1. hexagonal cesium magnesium trichloride (space group P63/mmc, #194), neutral Cs monovacancy, simulation box of 30 atoms: vdW-DF2 (remark: doubtful: the moment doesn't fit the electron count, so bands are partly filled on this k-mesh) net spin magnetic moment per cell 0.750 μB, largest atomic spin magnetic moment 0.054 μB
2. low cristobalite (silicon dioxide), B on the Si site, x_B = 25%: vdW-DF-C09 (remark: doubtful) net spin magnetic moment per cell 0.005 μB, largest atomic spin magnetic moment 0.003 μB
3. ordered BaZr0.5Ti0.5O3 (space group P4mm, #99), N on the O site (next to 1 Ti and 1 Zr), x_N = 16.7%: PBEsol net spin magnetic moment per cell 1 μB, largest atomic spin magnetic moment 0.263 μB
4. barium titanium oxide (space group Pm, #6), neutral Ba monovacancy, simulation box of 30 atoms: RPBE (remark: doubtful: the moment doesn't fit the electron count, so bands are partly filled on this k-mesh) net spin magnetic moment per cell 1.55 μB, largest atomic spin magnetic moment 0.201 μB
5. WMoSe4 (space group P-6m2), neutral Se-on-Mo antisite, 24-atom cell: PBEsol (remark: doubtful: the moment doesn't fit the electron count, so bands are partly filled on this k-mesh) net spin magnetic moment per cell 0.616 μB, largest atomic spin magnetic moment 0.179 μB
6. ordered Ga0.5Al0.5As (space group P3m1, #156), neutral As monovacancy (next to 1 Al and 3 Ga), 32-atom simulation cell, +2.4% equibiaxial strain parallel to (0001): LAK (remark: doubtful) net spin magnetic moment per cell 0.333 μB, largest atomic spin magnetic moment 0.067 μB
7. ordered ScIn0.5Ga0.5O3 (space group R3, #146), Pb on the Ga site, substituted fraction x = 1/4: LDA net spin magnetic moment per cell 1 μB, largest atomic spin magnetic moment 0.394 μB
8. lanthanum copper oxyselenide (space group P4/nmm, #129), neutral Cu-on-Se antisite defect, simulation box of 32 atoms: PBEsol net spin magnetic moment per cell 1 μB, largest atomic spin magnetic moment 0.067 μB
9. Ga4Al2P3As3 (space group P3m1), neutral Al-on-P antisite (site 3 of 3), 36-atom cell: r2SCAN (remark: doubtful: the moment doesn't fit the electron count, so bands are partly filled on this k-mesh) net spin magnetic moment per cell 1.75 μB, largest atomic spin magnetic moment 0.142 μB
10. boron nitride, neutral B monovacancy in a sheet, simulation box of 32 atoms: RPBE net spin magnetic moment per cell 3 μB, largest atomic spin magnetic moment 0.553 μB
11. Zn2Mn3O8 (space group P63mc, #186), Cu on the Zn site (6-fold site), substituted fraction x = 1/4: PBE (remark: doubtful: the moment doesn't fit the electron count, so bands are partly filled on this k-mesh) net spin magnetic moment per cell 18 μB, largest atomic spin magnetic moment 2.913 μB
12. MgPbSeTe (space group R3m), neutral Cu interstitial, 28-atom cell: LAK (remark: doubtful) net spin magnetic moment per cell 0.250 μB, largest atomic spin magnetic moment 0.013 μB